{"compound": "monoclinic Zn2Cd3MgTe2Se4", "space_group": "Cm", "method": "WC", "remark": "doubtful: it includes the strain energy of another functional's geometry", "energy of mixing from MgCd3Zn2Se6 and MgCd3Zn2Te6 in the Cm structure [meV/atom]": 12.16}